First-principles data

Formula & System & Method & Remark & Result \\
\hline
fluorinated wurtzite-phase ZnO(10$\bar{1}$0) in a rearranged configuration with surface fluorine, at an adsorbed HF loading of 4.5/nm² & reaction HF(g) → HF(surface, split or whole), surface area of 1.34 nm² per cell & rev-vdW-DF2//r2SCAN+rVV10 & not checked against measurements; a rebuilt layer, which a real surface needn't reach & mean reaction energy (from zero up to this coverage) -0.95 eV; mean reaction energy (from 3.0 per nm² up to this coverage) -0.85 eV \\
initially bare Al(110), after adsorbing 17.8 N per nm² & reaction 1/2 N2(g) → N(surface), 0.90 nm² cell & RPBE//r2SCAN+rVV10 & r2SCAN+rVV10 missed its lab check; a rebuilt layer, which a real surface needn't reach & mean reaction energy (from zero up to this coverage) -1.67 eV; mean reaction energy (from 13.3 per nm² up to this coverage) -1.80 eV \\
rearranged form of bare monoclinic HfO2(001), after replacing 2.8 O per nm² by 2 Cl each & reaction O(surface) + 2 HCl(g) → 2 Cl(surface) + H2O(g), 1.05 nm² cell & r2SCAN+rVV10 & not checked against measurements; a rebuilt layer, which a real surface needn't reach & mean reaction energy (from zero up to this coverage) -2.00 eV; mean reaction energy (from 0.9 per nm² up to this coverage) -1.49 eV \\
Cl-covered Cu(110) at a coverage of 2.8 Cl atoms/nm², starting from the clean surface & reaction Cl(g) → Cl(surface), surface area of 0.72 nm² per cell & rev-vdW-DF2//r2SCAN+rVV10 & r2SCAN+rVV10 missed its lab check & mean reaction energy (from zero up to this coverage) -3.61 eV \\
(2×1)-reconstructed Si(100) with one H on every dimer atom after H→F exchange of 5.1 per nm² & reaction H(surface) + HF(g) → F(surface) + H2(g), surface area of 1.18 nm² per cell & RPBE//r2SCAN+rVV10 & r2SCAN+rVV10 missed its lab check on metals & mean reaction energy (from zero up to this coverage) -0.82 eV; mean reaction energy (from 3.4 per nm² up to this coverage) -0.78 eV \\
initially bare Mo(100), after adsorbing 5.1 F per nm² & reaction 1/2 F2(g) → F(surface), 0.79 nm² cell & rev-vdW-DF2//r2SCAN+rVV10 & r2SCAN+rVV10 missed its lab check; r2SCAN+rVV10's magnetism here may be an artefact & mean reaction energy (from zero up to this coverage) -4.34 eV; mean reaction energy (from 2.5 per nm² up to this coverage) -4.38 eV \\
AlN(10-10), with one NH2 on each top Al and one H on each top N, after replacing 4.3 NH2 per nm² by Cl & reaction NH2(surface) + HCl(g) → Cl(surface) + NH3(g), 0.93 nm² cell & rev-vdW-DF2//r2SCAN+rVV10 & not checked against measurements & mean reaction energy (from zero up to this coverage) -0.94 eV; mean reaction energy (from 2.2 per nm² up to this coverage) -0.89 eV \\
Br-covered Au(100) at a coverage of 17.8 Br atoms/nm², starting from the clean surface & reaction 1/2 Br2(g) → Br(surface), surface area of 1.34 nm² per cell & r2SCAN+rVV10 & this method missed its lab check; a rebuilt layer, which a real surface needn't reach & mean reaction energy (from zero up to this coverage) -0.73 eV; mean reaction energy (from 11.9 per nm² up to this coverage) -0.37 eV \\